ordered TbTe0.5S0.5 in R3m was studied in DFT (r2SCAN), where its energy of formation equals -1.96 eV per atom.